Simulation summary

compound	symmetry	functional	shear modulus (Hill average) [GPa]	Young's modulus (Hill average) [GPa]	elastic constant C11 [GPa]	elastic constant C12 [GPa]	elastic constant C13 [GPa]	elastic constant C33 [GPa]
Ge<sub>3</sub>Pb	R3m, no. 160	PET-MAD-S 1.6 (machine-learned potential)	25.40	65.41	86.40	34.45	30.95	96.81
AuInNi<sub>2</sub>	P4/mmm, no. 123	DFT (PBEsol)	67.32	178.5	250.9	119.1	146.8	209.2
AlMgPt<sub>2</sub>	P4/mmm, no. 123	MACE-MPA-0 (machine-learned potential)	63.20	164.6	217.8	93.57	107.9	195.7
Au<sub>2</sub>Ti<sub>5</sub>V	P-4m2, no. 115	PET-OMat-S (machine-learned potential)	72.54	185.7	257.7	78.93	83.08	261.1